DFT results

| compound | space group | system | method | remark | axial ⁹¹Zr hyperfine coupling b (A∥ = a + 2b) [MHz] |
|---|---|---|---|---|---|
| monoclinic zirconia | - | La incorporated on the Zr sublattice complexed with Al incorporated on the Zr sublattice, charge -1, spin 1/2, about C1 symmetry, nucleus: Zr with 7 O at 2.02 to 2.34 Å, 3.62 Å from the atom with the most spin | HSE | this charge is never the stable one; the isotropic part lacks core polarization | -0.95 |
| ordered Hf0.5Zr0.5O2 | Pc | Mg incorporated on the Hf sublattice complexed with C incorporated on the O sublattice, polar orthorhombic phase, Hf and Zr in alternate (001) planes, charge +1, spin 1/2, on the O site with 2 Hf and 1 Zr at a mean 2.11 Å, about C1 symmetry, nucleus: Zr with 7 O at 2.10 to 2.30 Å, 2.98 Å from the atom with the most spin | HSE | this charge is never the stable one; the isotropic part lacks core polarization | -2.01 |